{"compound": "NaMnCl3", "space_group": "R-3", "system": "-3% biaxial strain in the (11-20) plane", "method": "SevenNet-l3i5 (machine-learned potential)", "remark": "without LO-TO splitting", "highest zone-center phonon [cm⁻¹]": 245}
{"compound": "GaNiZnBa", "space_group": "R3m, no. 160", "method": "MACE-MPA-0 (machine-learned potential)", "lowest optical phonon at the zone centre (negative if imaginary) [cm⁻¹]": 43.93}
{"compound": "B1 calcium monoselenide", "method": "rVV10", "highest zone-centre vibration of the computed cell [cm⁻¹]": 194.8}
{"compound": "BiYO3", "space_group": "R-3, no. 148", "method": "GGA-PBEsol", "remark": "without LO-TO splitting", "highest zone-center phonon [cm⁻¹]": 546}
{"compound": "Sn2V2ZrHf", "space_group": "Cmcm, no. 63", "method": "vdW-DF3-opt2", "density of states within about 0.4 eV of the Fermi level [states/eV per atom]": 0.739}
{"compound": "SnMgTe2", "space_group": "R-3m, no. 166", "method": "GGA-PBEsol", "volume [Å³ per atom]": 28.7}
{"compound": "AgNi4La", "space_group": "F-43m, no. 216", "method": "GGA-PBEsol", "remark": "doubtful", "density of states within about 0.2 eV of the Fermi level [states/eV per atom]": 1.082}
{"compound": "MoWTe4", "space_group": "P-3m1", "system": "2 + 2 superlattice", "method": "rVV10", "remark": "doubtful", "lattice thermal conductivity along the c axis at 300 K [W/(m K)]": 1.251}
{"compound": "Sr2OPo", "space_group": "P4/nmm, no. 129", "method": "r2SCAN+D3(BJ)", "mean electronic relative permittivity": 5.281, "long-wavelength refractive index (mean over directions)": 2.298, "birefringence (extraordinary less ordinary index)": -0.117}
{"compound": "TiSiO4", "space_group": "Cmmm", "method": "EV93", "hole mass (harmonic mean over directions) [m_e]": 1.892}
{"compound": "Sn2Hf2Te3S5", "space_group": "P1, no. 1", "method": "r2SCAN+D3(BJ)", "volume [Å³ per atom]": 27.1}
{"compound": "NaSr2LaSe4", "space_group": "P2/m", "method": "PBEsol+D3", "electron effective mass [electron masses]": 0.42}
{"compound": "AuPtTi", "space_group": "P4/nmm, no. 129", "method": "r²SCAN", "density of states within about 0.2 eV of the Fermi level [states/eV per atom]": 0.390, "Drude plasma energy (mean over directions) [eV]": 3.905, "Drude plasma energy (in the basal plane) [eV]": 4.315, "Drude plasma energy (along c) [eV]": 2.917, "resistivity times mean free path, ρλ (mean over directions) [10⁻¹⁶ Ω m²]": 16.59, "resistivity times mean free path, ρλ (in the basal plane) [10⁻¹⁶ Ω m²]": 14.17}
{"compound": "Y2LuLaO6", "space_group": "Pm, no. 6", "system": "uniaxial strain ε = -1% along [100]", "method": "r2SCAN+rVV10+SOC", "volume [Å³ per atom]": 13.8}
{"compound": "MgZrIrIn", "space_group": "F-43m", "method": "GGA-PBEsol", "remark": "doubtful", "static dielectric constant": 36.9}
{"compound": "Pt4Co", "space_group": "I4/m, no. 87", "method": "HSE", "magnetic moment [μB per atom]": 0.80}
{"compound": "CaHfNbIr2", "space_group": "I-4m2", "method": "PET-OMat-S (machine-learned potential)", "formation energy [eV per atom]": -0.62}
{"compound": "NiMoW2", "space_group": "P4/mmm, no. 123", "method": "GGA-PBEsol", "elastic constant C13 [GPa]": 257.4, "elastic constant C33 [GPa]": 326.2, "elastic constant C44 [GPa]": 151.2, "Drude plasma energy (mean over directions) [eV]": 7.227, "Drude plasma energy (in the basal plane) [eV]": 7.290, "Drude plasma energy (along c) [eV]": 7.098}
{"compound": "TiAu2", "space_group": "P4/nmm", "method": "OFR2", "formation energy [eV per atom]": -0.32}
{"compound": "Ga4Te3Se", "space_group": "P3m1, no. 156", "method": "PET-OMat-S+D3(BJ) (machine-learned potential)", "lowest optical phonon at the zone centre (negative if imaginary) [cm⁻¹]": 18.27}
{"compound": "TlAgNa2Br2Cl4", "space_group": "P1, no. 1", "method": "GGA-PBEsol", "bulk modulus [GPa]": 29}
{"compound": "OsLaSi3", "space_group": "I4mm, no. 107", "method": "HSE", "volume [Å³ per atom]": 18.1}
{"compound": "LuNaTe2", "space_group": "R-3m, no. 166", "method": "OFR2", "formation energy [eV per atom]": -1.37}
{"compound": "Sc3As2S", "space_group": "P-3m1", "system": "+3.6% biaxial strain in the (0001) plane", "method": "HSE12", "remark": "without LO-TO splitting", "highest zone-center phonon [cm⁻¹]": 274}
{"compound": "AgPt4Ca", "space_group": "F-43m, no. 216", "method": "SCAN", "calculated band gap [eV]": 0.00}
{"compound": "MgCu4Tl", "space_group": "F-43m", "method": "WC", "formation energy [eV per atom]": -0.02}
{"compound": "Zn3Rh2Y", "space_group": "P6/mmm, no. 191", "method": "SevenNet-l3i5 (machine-learned potential)", "volume [Å³ per atom]": 17.2}
{"compound": "MoSiC2", "space_group": "R3m", "method": "PET-MAD-S 1.6 (machine-learned potential)", "formation energy [eV per atom]": 0.19}
{"compound": "PtSnS2Te2", "space_group": "P2/m, no. 10", "system": "under uniaxial strain of -3.6% in the [100] direction, other dimensions fixed", "method": "HSE06+D3(BJ)", "calculated band gap [eV]": 0.00}
{"compound": "AISe", "space_group": "R-3m, no. 166", "system": "uniaxial strain ε = +1.5% along [1-100]", "method": "r²SCAN", "lattice constant a [Å]": 4.003, "lattice constant c [Å]": 19.96, "density [g/cm³]": 6.929, "mean distance to the nearest neighbour [Å]": 2.727, "shortest distance from Se to its first shell of neighbours [Å]": 2.719, "longest distance from Se to its first shell of neighbours [Å]": 2.975, "lab value": "AgInSe2 (α-NaFeO2 type, R-3m): a = 3.947, c = 19.884 Å (300 K, high-pressure phase, metastable at 1 bar); unstrained AgInSe2 (chalcopyrite, I-42d): density 5.81 g/cm³ (X-ray)"}
{"compound": "Zn4TiZr", "space_group": "F-43m, no. 216", "system": "under biaxial strain of +1.5% in the (001) plane", "method": "GGA-PBEsol", "density of states within about 0.2 eV of the Fermi level [states/eV per atom]": 0.717, "spin polarisation near the Fermi level [%]": -27.05, "largest spin moment on one atom [μB]": 1.115, "energy relative to the unstrained cell [meV/atom]": 4.626, "mean in-plane stress, positive in tension [GPa]": 3.158}
{"compound": "LiScAuIn", "space_group": "F-43m", "method": "GGA-PBEsol", "calculated smallest direct gap [eV]": 1.020}